Calculated properties

DFT (r2SCAN) predicts that O_i in a-In-Ga-Zn-O (In:Ga:Zn = 2:1:2) (at a site where it rests at charge 0 as a peroxide ion, with O bonded to Zn at 2.10 Å, In at 2.20 Å, In at 2.21 Å, and O bonded to In at 2.28 Å, In at 2.41 Å, In at 2.51 Å) (remark: a learned potential made the glass; not checked against measurements, and a related check on crystals missed; a single hole may be bound too weakly; one site in one model) has an effective correlation energy U of -0.22 eV.

HISS gives the N_O defect in a-In-Ga-Zn-O with a cation ratio of In:Ga:Zn = 2:1:1 (at an O site originally bonded to Ga at 1.86 Å, Ga at 1.88 Å, Zn at 2.10 Å, In at 2.14 Å) (remark: a learned potential made the glass; not checked against measurements, and a related check on crystals missed; a single hole may be bound too weakly; one site in one model) an effective correlation energy U of -1.19 eV.